Computed values

- NpBrCl2 [Cc]: r2SCAN+rVV10 effective density of states in the valence band at 300 K 1.4e+20 cm^-3, energy separation to the next valence band of the same spin 0.05 eV, energy separation between the spin-up and spin-down valence-band maxima 2.49 eV